Simulation summary

Formula; Symmetry; Case; Functional; Remark; Formation energy [eV]
Pt3S2Se2Te2; Cm; neutral Te vacancy (site 2 of 2), 36-atom cell, from the pure elements; rVV10; doubtful: it relaxed to a cell whose proportions differ from the given one's by over 8%; 1.73
TaHfSe; P4/nmm, no. 129; neutral vacancy on the Hf sublattice (V(Hf)), 24-atom cell, from the pure elements; optB88-vdW; doubtful: it includes the strain energy of another functional's geometry; 2.33
Mn3Cr2V; P4/mmm, no. 123; neutral Mn-on-vanadium antisite (Mn(V)), 24-atom cell, from the pure elements; r2SCAN; doubtful: the cells may be in different spin or electronic states, so their differences needn't come from the stated change; -2.23
Cu2NbZrSi4; P4mm, no. 99; neutral Si-on-Cu antisite (Si(Cu)), 32-atom cell, from the pure elements; r²SCAN+rVV10; -; 1.14
Al9Ru2Y3; Immm, no. 71; neutral vacancy on the Al sublattice (V(Al)) (8-fold site), 28-atom cell, from the pure elements; r2SCAN; -; 2.21
Sn3Ta2S2Se8; P3m1, no. 156; neutral vacancy on the Se sublattice (V(Se)) (site 3 of 8), 45-atom cell, from the pure elements; r2SCAN; doubtful: it includes the strain energy of another functional's geometry; 2.35
AlGa4N2As3; R3m, no. 160; neutral vacancy on the As sublattice (V(As)) (site 2 of 3), 30-atom cell, from the pure elements; r²SCAN+D3(BJ); -; 2.10
MoCo3Si4; R3; neutral Mo-on-Si antisite (next to 6 Co, 1 Mo and 6 Si), 32-atom cell, from the pure elements; SG4; doubtful: it includes the strain energy of another functional's geometry; 2.08
Hg4S3Se; P3m1; neutral S vacancy (site 1 of 6), 48-atom cell, from the pure elements; HSE06; doubtful: it includes the strain energy of another functional's geometry; 1.08
Rb2SeF4Br2; I4/mmm, no. 139; neutral vacancy on the Br sublattice (V(Br)), 36-atom cell, from the pure elements; r²SCAN+D3(BJ)-ATM; -; 1.67
SnAl2Ag9; P4/mmm, no. 123; neutral vacancy on the Ag sublattice (V(Ag)) (site 1 of 4), 24-atom cell, from the pure elements; PBEsol; -; 0.68
Ag6NiF8; R-3; neutral He interstitial, 30-atom cell, from the pure elements; OFR2; doubtful: it includes the strain energy of another functional's geometry; 0.49
Nb4ZnSnC2; P-6m2; neutral Sn-on-Nb antisite (site 1 of 2), 32-atom cell, from the pure elements; PBEsol; -; 4.40
FeInZn3O6; R3m, no. 160; neutral vacancy on the O sublattice (V(O)) (site 5 of 6), 33-atom cell, from the pure elements; HSE06; "not the ground state; doubtful: it includes the strain energy of another functional's geometry"; 4.20
Ru2LaSb2; P4/nmm, no. 129; neutral vacancy on the Ru sublattice (V(Ru)) (5-fold site), 30-atom cell, from the pure elements; HSE06; doubtful: it includes the strain energy of another functional's geometry; 0.41
ordered LaPt2Sn0.5Si1.5; P-4m2, no. 115; neutral Pt-on-La antisite (Pt(La)), 30-atom cell, from the pure elements; PET-MAD-S 1.6 (machine-learned potential); -; 4.73
Ga3Co2; P-3m1, no. 164; neutral interstitial Co (Co(i)), 30-atom cell, Ga-rich; r²SCAN+SOC; doubtful: it includes the strain energy of another functional's geometry; 0.01
Zr4N; Pm-3m, no. 221; neutral vacancy on the N sublattice (V(N)), 40-atom cell, N-rich; PBEsol; -; 4.15
Sc4S3; Cmmm, no. 65; neutral vacancy on the S sublattice (V(S)) (site 1 of 2), 28-atom cell, Sc-rich; PET-OMAD-S (machine-learned potential); -; 0.73
CuAgBa2; P-1, no. 2; neutral C interstitial defect (C(i)), 32-atom cell, from the pure elements; PBEsol; -; 1.72
Ni4Pt3Co2Fe3; Pm, no. 6; neutral vacancy on the Co sublattice (V(Co)) (next to 4 Fe, 5 Ni and 3 Pt), 24-atom cell, from the pure elements; PBEsol; -; 1.72
GaHg2CuSe4; I-42m, no. 121; neutral Cu-on-Ga antisite (Cu(Ga)), 32-atom cell, from the pure elements; PET-OMat-S+D3(BJ) (machine-learned potential); -; 1.52
NiLa2S; Cmcm, no. 63; neutral vacancy on the La sublattice (V(La)) (7-fold site), 32-atom cell, from the pure elements; PBEsol; doubtful: it relaxed to a cell whose proportions differ from the given one's by over 8%; 2.99
TiGeO4; P21212, no. 18; neutral Ti-on-Ge antisite (Ti(Ge)), 24-atom cell, from the pure elements; MACE-MPA-0 (machine-learned potential); -; -4.31
magnesium indium selenide; Fd-3m, no. 227; neutral In-on-Mg antisite (In(Mg)), 28-atom cell, from the pure elements; LDA; doubtful: it includes the strain energy of another functional's geometry; 1.48
AuCo4Nb; F-43m, no. 216; neutral Au-on-Nb antisite (Au(Nb)), 24-atom cell, from the pure elements; HSE06; doubtful: it includes the strain energy of another functional's geometry; -0.52
Ca2Ir4ZnGa3; P-4m2; neutral H interstitial, 40-atom cell, from the pure elements; mBEEF; doubtful: it includes the strain energy of another functional's geometry; 0.01
ordered KTa0.5Nb0.5O3; Imm2, no. 44; neutral vacancy on the O sublattice (V(O)) (site 2 of 3), 30-atom cell, from the pure elements; TM; doubtful: it includes the strain energy of another functional's geometry; 6.02
Co7Rh2NbTa2; P4mm, no. 99; neutral Ta-on-Nb antisite (Ta(Nb)), 48-atom cell, from the pure elements; PBEsol; -; -0.27
ZrHf5N6; Cm, no. 8; neutral C interstitial defect (C(i)), 36-atom cell, from the pure elements; HSE06; doubtful: it includes the strain energy of another functional's geometry; 4.81
Fr2AgF6; Fm-3m; neutral Cu interstitial, 36-atom cell, from the pure elements; r2SCAN; doubtful: the cells may be in different spin or electronic states, so their differences needn't come from the stated change; -7.36
In3Y10Te3; P-62m, no. 189; neutral Te-on-Y antisite (Te(Y)) (next to 3 In, 2 Te and 10 Y), 32-atom cell, from the pure elements; r2SCAN; -; 0.85